DFT-PBEsol gives rhombohedral CsZnCdBO3Cl2 (No. 146) (under an applied pressure of 0.5 GPa) a cell volume per atom of 23.9 Å³ per atom.